First-principles data

Compound & Space group & Case & Theory & Remark & Result \\
\hline
gaseous Ir(MeCp)(CO)2 & - & name: dicarbonyl(methylcyclopentadienyl)iridium & ωB97M-V//ωB97X-D3(BJ) & - & C 2p character of the excess-electron orbital in the relaxed anion 42 %; Ir 5d character of the excess-electron orbital in the relaxed anion 25 %; O 2p character of the excess-electron orbital in the relaxed anion 12 %; C 2s character of the excess-electron orbital in the relaxed anion 11 %; excess-electron MO fraction outside the free atoms' occupied AO shells (optimized anion) 8 %; r.m.s. radius of the attached electron's orbital in the geometry-optimised anion 2.3 Å \\
MgO & Fm-3m & vacancy of Mg next to a vacancy of O, charge +1, spin 1/2, about C4v symmetry & HSE06 & - & total magnesium spin population -0.02 electrons; total oxygen spin population 1.01 electrons \\
low-cristobalite SiO$_2$(101) (single-silanol coverage: 4.9 nm⁻²) & - & band of the antisymmetric Si-O stretch of O bonded to two Si (one mode per cell) at the reacting site after the step O-SiH3* + H2O → O-SiH2(OH)* + H2 (earlier: SiH3(NiPr2) binds at O-H and loses NiPr2 as HNiPr2), 1.6 nm² cell & PBEsol & not checked against measurements; the product may have lower forms & I$_{IR}$ per cell (E ⊥ surface) 270 km/mol \\
Ti(OiPr)4 adsorbed on bare AlN(10-10) & - & coverage 0.59 per nm², intact & r²SCAN+rVV10 & - & q$_{ads}$ (Bader, net) -0.48 e; vacuum-level change caused by the adsorbate -0.77 eV \\